According to DFT-LDA, orthorhombic Sr3PbO4 (No. 38) (remark: doubtful: it includes the strain energy of another functional's geometry) has a formation energy referenced to the Pbcm phases of PbO and SrO of 0.570 meV/atom.